Simulation summary

Crystal  Symmetry  Functional  Result
NH5FeP3O10  C2/c, no. 15  r2SCAN+U shifted to the HSE06 gap  onset of direct absorption at 1 per μm 4.23 eV; calculated onset above band gap 0.05 eV; onset of direct absorption at 10 per μm 4.41 eV; direct absorption at 589 nm 0.00 per μm; efficiency of an ideal solar cell 0.5 μm thick by direct absorption 0.0 %
KNa2TlCl6  R3, no. 146  r2SCAN + SOC  valence spin splitting 19 meV; valence spin splitting coefficient α 0.09 eV Å; conduction spin splitting 0.00 meV
Ba2MnNbO6  C2/c  r2SCAN+U shifted to the HSE06 gap  refractive index at 589 nm (at 33° from a) 2.31; refractive index at 589 nm (along b) 2.33; refractive index at 589 nm (at 51° from c) 2.36
Mg3PN  Pnma, no. 62  DFT-r2SCAN  electron effective mass 0.35 m_e
Ag3NbO4  Pmn21, no. 31  DFT-r2SCAN  volume 16.3 Å³/atom
Rb2PuI2Br4  C2/m, no. 12  r2SCAN+U  formation energy -1.70 eV/atom
Mo3Mn3C  Fd-3m, no. 227  DFT-r2SCAN  bulk modulus 182 GPa
C6H6CeNO8S  P-1, no. 2  r2SCAN+rVV10  magnetic moment 0.04 μB/atom